r²SCAN predicts that BaAu₂Ga₃ [P6/mmm] has a permittivity at 633 nm (ε1) of -12 and a permittivity at 633 nm (ε2) of 17.
r²SCAN gives CaRhAl₁₁ [C2/m] a permittivity at 633 nm (ε1) of -20 and a permittivity at 633 nm (ε2) of 31.
r²SCAN predicts that Pd₅Al₆ [Immm] has a permittivity at 633 nm (ε1) of -10 and a permittivity at 633 nm (ε2) of 6.4.
r²SCAN predicts that Pt₂NbGa [P6₃/mmc] has a permittivity at 633 nm (ε1) of 23 and a permittivity at 633 nm (ε2) of 24.
r²SCAN gives Cu₂SF [R3̄m] a permittivity at 633 nm (ε1) of 1.8 and a permittivity at 633 nm (ε2) of 1.5.
r²SCAN gives V₂Co₃B₂ [Cmmm] a permittivity at 633 nm (ε1) of 3.7 and a permittivity at 633 nm (ε2) of 29.
r²SCAN predicts that Mn₅As [Cmmm] has a permittivity at 633 nm (ε1) of 1.2 and a permittivity at 633 nm (ε2) of 19.
r²SCAN predicts that Heusler Rh₂MnSn [Fm3̄m] has a permittivity at 633 nm (ε1) of 2.9 and a permittivity at 633 nm (ε2) of 15.
r²SCAN predicts that Ba2RhAu3Sn4 [P-4m2] has a permittivity at 633 nm (ε1) of -5.3 and a permittivity at 633 nm (ε2) of 14.
r²SCAN predicts that Y₂ThSi₄ [Immm] has a permittivity at 633 nm (ε1) of -3.9 and a permittivity at 633 nm (ε2) of 18.
r²SCAN predicts that PrAuSn [P6₃mc] has a permittivity at 633 nm (ε1) of 3.0 and a permittivity at 633 nm (ε2) of 40.
r²SCAN predicts that NbRhPdCu [I-4m2] has a permittivity at 633 nm (ε1) of 7.3 and a permittivity at 633 nm (ε2) of 33.